First-principles data

ErReNi4 (space group F-43m) by PET-OMat-S (machine-learned potential) (remark: without LO-TO splitting) -> highest zone-center phonon frequency 347 cm-1